Simulation summary

* VNbO4 [P-6m2], neutral Nb vacancy, 24-atom cell: optB88-vdW density of states within about 0.4 eV of the Fermi level 0.462 states/eV per atom, spin polarisation near the Fermi level -12.89 %, net spin moment of the cell 3.009 μB, largest spin moment on one atom 0.723 μB
* TiNbCAs [P-6m2], (11-20) surface, 4.9 Å film: DFT (PBEsol) density of states within about 0.2 eV of the Fermi level 0.424 states/eV per atom
* orthorhombic RhMg2 [Cmcm, No. 63], (110) surface, 12.4 Å film: HISS calculated band gap 0.0 eV
* triclinic WV2SiGe5 [P1, No. 1]: MACE-MPA-0 (machine-learned potential) formation energy -0.1 eV per atom
* Nb5Ta2, (0001)-oriented film, about 13 Å thick ({111} on the underlying cubic axes), with V for the outermost Ta: HSE06 hybrid DFT calculated band gap 0.0 eV
* BiInTe3 [P21/m], sheet, 2 layers: PBEsol+D3 electron affinity 4.8 eV
* cubic CaSr3O4 [Pm-3m, No. 221], substitutional As impurity at the O site (As_O) (next to 2 Ca and 4 Sr), 1 in 16: mBEEF net spin moment of the cell 0.998 μB, largest spin moment on one atom 0.362 μB
* hexagonal Ga3Y10As3 [P-62m, No. 189], neutral Ga-on-Y antisite defect (Ga_Y) (8-fold site), 32-atom cell: r2SCAN-L density of states within about 0.4 eV of the Fermi level 0.650 states/eV per atom